dimerized Si(100) slab (2×1 reconstruction, one terminal H per dimer atom), band of the C-C stretch of CH3 bonded to C (mixed with the rock of CH3 bonded to N; rock of CH3 bonded to C; one mode per cell) at the reacting site after the step Si-H* + Hf(NEtMe)4 → Si-NEtMe* + HfH(NEtMe)3, 1.2 nm² supercell | PBEsol (remark: the product may have lower forms) | harmonic normal-mode frequency 901 cm⁻¹
α-quartz silica, V_O–B_Si pair, charge +1, C1 symmetry, local vibrational mode: the 4th highest of 4, in a phonon gap | r2SCAN (remark: its lab check passed, but had no case like this; may lie within the host's longitudinal optical band) | mode frequency (harmonic) 912 cm⁻¹ | ω_harm (defect B: ¹¹B → ¹⁰B) 918 cm⁻¹